Calculated properties

An O atom (bonded to 2 Ga and 1 Zn; 3.76 Å from the defect) at interstitial H (charge -1; as a hydroxyl; nearest metals Zn at 2.5 Å, In at 2.7 Å, In at 2.7 Å, Ga at 2.9 Å and Ga at 3.6 Å) in low-density amorphous structure of InGaZnO4 at 4.75 grams per cubic centimetre was studied in DFT-r2SCAN (remark: such values missed their lab check; a learned potential made the glass; it may ionize in a larger cell; metals trap two of the electrons, and in HSE06 such forms are almost never as stable as charge +1), where its quadrupole coupling C_Q of ¹⁷O equals -4.58 MHz and its field-gradient asymmetry η equals 0.80.